With LAK, we obtain for O vacancy in monoclinic HfO2(010) stack with TiN(001) electrodes and 3.7 extra O per nm² (7.0 Å from the electrode's outer plane at interface 2, in the monoclinic HfO2, at a site bonded to 4 Hf, 9.4×10¹³ per cm²) (remark: one site in one model; the defect moves or rebonds away from this site; includes another atom's leaving its site; only metastable here; includes a wider rearrangement of the stack; not checked against measurements) a defect formation energy, EF set by the metal electrode, μ from the total energy of the O2 molecule of 4.15 eV, a scavenging energy to move this site's O into the electrode (negative if favourable), on an inner site of the electrode's N, which is pushed towards the interface or into it of 5.42 eV, a reaction energy for O scavenging from this site by an existing N vacancy in the electrode (negative = exothermic) of -0.03 eV and a ΔE for O transfer from this site to the nearest interface (negative = exothermic) of 1.88 eV. Calculations on H on O's site in a stack of orthorhombic Hf0.5Zr0.5O2 between TiN(111) electrodes with 5.6 more O per nm² (1.9 Å from the electrode's outer plane at interface 1, at a site bonded to 2 Hf + 3 Ti, 6.3×10¹³ per cm²) with r2SCAN (remark: one site in one model; not checked against measurements) yield a defect formation energy for electrons exchanged with the electrode Fermi level, with respect to H2 and O2 molecules of 5.30 eV.